First-principles data

* Ga$_3$Zn$_4$PdCa$_2$ (P$\bar{4}$m2): DFT (r2SCAN) B$_0$ 70 GPa
* In$_2$YCaTe$_4$ (P2/m): r2SCAN+rVV10 B$_0$ 38 GPa
* CuPt$_3$Y$_2$Si$_4$ (P$\bar{4}$m2): DFT (r2SCAN) B$_0$ 157 GPa
* Ga$_2$ZnLa$_2$ (C2/m): DFT (r2SCAN) B$_0$ 56 GPa
* AlZr$_6$N (R$\bar{3}$): DFT (r2SCAN) B$_0$ 112 GPa
* Ba2IrTaO6 (Fm-3m): DFT (r2SCAN) B$_0$ 188 GPa
* Ca3AlN3 (P21/c): DFT (r2SCAN) B$_0$ 103 GPa
* Ta$_2$Te$_3$Se (P$\bar{6}$m2): r2SCAN+rVV10 B$_0$ 39 GPa